MoSn2 (space group I4/mcm, No. 140)
functional: HSE06
density of states within about 0.2 eV of the Fermi level: 0.264 states/eV per atom
shear modulus (Hill average): 95.42 GPa
Young's modulus (Hill average): 231.6 GPa
elastic constant C11: 264.1 GPa
elastic constant C12: 58.28 GPa
elastic constant C13: 70.24 GPa

LaNdRh4Pt6 (space group Immm, No. 71)
functional: PET-OMat-S (machine-learned potential)
bulk modulus: 175 GPa